Simulation summary

Li2MnV(P2O7)2 [P1]
functional: r2SCAN+U
electron effective mass m*: 36.00 m0

dititanium carbide [R-3m]
functional: r²SCAN
interband imaginary permittivity ε″ at 0.5 eV: 37
interband imaginary permittivity ε″ at 0.75 eV: 30
interband imaginary permittivity ε″ at 1 eV: 25
interband imaginary permittivity ε″ at 1.25 eV: 24
interband imaginary permittivity ε″ at 1.5 eV: 26
interband imaginary permittivity ε″ at 2 eV: 14